At the r²SCAN+rVV10 level, C12H12Ho2N2O16 [P-1] shows a mean Bader effective charge Q_B of N of -1.30 e, a mean Bader effective charge Q_B of H of 0.28 e, a mean Bader effective charge Q_B of Ho of 2.33 e, a mean Bader effective charge Q_B of C of 1.25 e and a mean Bader effective charge Q_B of O of -1.28 e.